Computed values

[PBEsol on HSE06 geometries] amorphous Al2O3 on amorphous In3GaZn2O8, O vacancy (charge +2; 1.2 Å into the amorphous Al2O3 from the interface; nearest its centre are Al at 2.2 Å, O at 2.2 Å and O at 2.6 Å) in a stack (remark: atoms' shifts narrowly missed their lab check; one small model of the interface; includes a wider rearrangement of the stack): defect-induced initial-state Al 2p CLS of a single atom at 2.2 Å from the centre of the defect = -0.39 eV, defect-induced initial-state O 1s CLS of a single atom at 2.2 Å from the centre of the defect = -0.35 eV, defect-induced initial-state O 1s CLS of a single atom at 2.6 Å from the centre of the defect = -0.03 eV, initial-state O 1s core-level shift (CLS) in binding energy due to the defect for a single atom at 2.7 Å from its centre (lower in value of 2 inequivalent sites there) = -0.42 eV, defect-induced initial-state O 1s binding-energy shift for one atom 2.7 Å from the defect center (higher-valued of 2 site types at that distance) = 0.18 eV, defect-induced initial-state Al 2p CLS of a single atom at 2.7 Å from the centre of the defect = 0.50 eV
[transition-state theory with Eckart tunneling on r2SCAN-D4//ωB97X-D3(BJ)] ligand-exchange pathway from BBr3 + SiCl(CH3)3 to BBr2Cl + SiBr(CH3)3 in the gas phase (remark: not checked against measurements): log10(k_∞/cm³ molecule⁻¹ s⁻¹) at 100 °C = -30.0, log10(k_∞/cm³ molecule⁻¹ s⁻¹) at 200 °C = -26.9, log10(k_∞/cm³ molecule⁻¹ s⁻¹) at 300 °C = -24.8, log10(k_∞/cm³ molecule⁻¹ s⁻¹) at 400 °C = -23.3
[RPBE] cobalt at the Σ9 (221)[1-10] symmetric tilt grain boundary in fcc iridium, area per solute atom of 0.89 nm² (remark: only its sign in r2SCAN was checked against measurements): Rice-Wang ΔW_sep per solute, most favorable free-surface site on either side of the fracture (< 0 embrittling) = -0.19 eV
[DD-r2SCAN] CuAu-type InGaAs2, In on the As site (In_As), alloy with ordered site occupancies, energetically preferred defect structure taken separately for each charge (remark: the spin is unsure; one charge would lose its carrier to a band; not checked against measurements): (+1/+2) charge transition level above the VBM = -0.01 eV, rate of change with pressure of E_T − E_V for the (+2/+1) level = -29 meV/GPa, pressure coefficient of the (+2/+1) transition level relative to the conduction band, as depth below the CBM = 129 meV/GPa